Simulation summary

According to HSE, AlBNP [Pmm2] (+2.4% uniaxial strain along [001]) has a density of states within about 0.2 eV of the Fermi energy of 0.153 states/eV per atom and an average Fermi velocity of 8.925 10⁵ m/s.

At the MACE-MPA-0 (machine-learned potential) level, RbAgSeTe2 [C2/c] shows a lowest optical phonon frequency at Γ (imaginary shown as negative) of 18.41 cm^-1.

At the BEEF-vdW level, Hf3ZrN [Pm-3m] (remark: without LO-TO splitting) shows a highest Γ-point phonon frequency of 463 cm^-1.

At the PET-OMat-S+D3(BJ) (machine-learned potential) level, Sn3PtS6Se2 [P3m1, trigonal] shows a GH of 22.57 GPa, a polycrystalline Young's modulus (Hill) of 56.87 GPa, an elastic stiffness c11 of 127.7 GPa, an elastic stiffness c12 of 39.74 GPa, an elastic stiffness c13 of 17.36 GPa and an elastic stiffness c33 of 33.52 GPa.

According to r²SCAN, Fe2Ni [Fd-3m] (remark: doubtful) has an average volume per atom of 12 Å^3/atom.

At the vdW-DF2 level, Ba2La2Cu2S4TeSe [Amm2, orthorhombic] shows an average volume per atom of 30 Å^3/atom.

At the GGA-PBEsol level, Ge3Si [P-4m2, tetragonal] shows a lowest optical phonon frequency at Γ (imaginary shown as negative) of 80.50 cm^-1.

At the PET-OMAD-S (machine-learned potential) level, ZrRuAl2 [F-43m, cubic] shows a lowest optical phonon frequency at Γ (imaginary shown as negative) of 140.8 cm^-1.

At the GFN1-xTB (tight binding) level, Al6P2As3Sb [P-4m2, tetragonal] (remark: without LO-TO splitting) shows a highest Γ-point phonon frequency of 419 cm^-1.

According to HSE, MgCdSi2P4 [I-4, tetragonal] (remark: doubtful: it includes the strain energy of another functional's geometry) has a ΔEf of -0.4 eV atom⁻¹.

At the GGA-PBEsol level, Ti3Se [R-3c] shows an average volume per atom of 18 Å^3/atom.

According to HSE, NaAlSe2 [P-3m1, trigonal] has an electron effective mass m* of 0.39 m₀.

According to GGA-PBEsol, MoNbS2Se2 [P-6m2, hexagonal] has a density of states within about 0.2 eV of the Fermi energy of 0.580 states/eV per atom.

At the SCAN+rVV10 level, Ti2CO [P-3m1] shows a density of states within about 0.4 eV of the Fermi energy of 0.485 states/eV per atom.

According to TPSS, IrRhIn2 [Fm-3m] has a ΔEf of -0.3 eV atom⁻¹.

At the r²SCAN level, GeSe2 [I-42d, tetragonal] (biaxial ε∥ = -1.5%, (110) plane) shows a static relative permittivity of 9.